{"formula": "PtSi", "sg": "Pnma", "case": "free-standing 0.72 nm thick (010) film, 4 atomic layers, 300 K, current along [100]", "xc": "PBEsol + non-self-consistent spin-orbit coupling on rescaled r2SCAN geometries", "remark": "not checked against measurements", "ballistic conductance per unit width for a Fermi level shift of -0.2 eV [G₀/nm]": 4.34, "ballistic conductance per unit width for a Fermi level shift of -0.1 eV [G₀/nm]": 4.88, "ballistic conductance per unit width for a Fermi level shift of +0.1 eV [G₀/nm]": 4.13, "ballistic conductance per unit width for a Fermi level shift of +0.2 eV [G₀/nm]": 3.99}
{"formula": "clean (110) surface of molybdenum", "case": "reaction MoO2Br2 → MoO2Br* + Br* at a full inhibitor layer of (dimethylamino)trimethylsilane (bound by SiMe3(NMe2) → SiC5H14N* + ½ H2; 2.0 per nm²), 1.54 nm² surface unit cell", "xc": "r2SCAN+rVV10", "remark": "other bonds change too; the inhibitors move aside, over an unknown barrier", "net Bader charge of the reacting Br atom at the TS [e]": -0.58}
{"formula": "thermal ALD of NiSi2 on Si-terminated NiSi2(111) from Ni(CH2CHCH2)Cp, then Si3H8", "case": "doses: 10 Pa for 2 s then 100 Pa for 10 s, with 5 s purges", "xc": "a mean-field microkinetic model on rev-vdW-DF2 (worse than guessing on published processes)", "remark": "this model missed its lab check; growth from the precursor alone may be false; the model has no sink for the precursor's carbon, so any that stays limits growth; no sign that the precursor is stable; the precursor may go on decomposing, so the real window may end far lower; the film may be impure; the window has gaps; a dose's limit may be the assumed depth at some temperatures", "upper bound of the ALD temperature window, 50–400 °C scan [°C]": 400}
{"formula": "the reaction (Cp)* → cyclo[CCHCHCHCH]* + H* on Si-terminated ZrSi2(021) (axes c < a < b)", "xc": "harmonic transition-state theory on optB88-vdW//rev-vdW-DF2", "remark": "the same calculation in rev-vdW-DF2 missed its lab check on barriers", "lg(k_fwd/s⁻¹) at 200 °C": 3.3, "lg(k_fwd/s⁻¹) at 300 °C": 5.1, "lg(k_fwd/s⁻¹) at 400 °C": 6.4, "log10(k_rev/s⁻¹) at 300 °C, per site at unit coverages": 0.8}